DFT results

| crystal | system | functional | remark | reaction energy for incorporation (negative = exothermic) [eV] |
|---|---|---|---|---|
| bare InAs(110) | reaction Te (adatom) + As (top layer) → Te (top layer) + As (adatom) (incorporation of an adatom), 1.57 nm² supercell | HSE06-D3(BJ)//r2SCAN+rVV10 | not checked against measurements | 0.11 |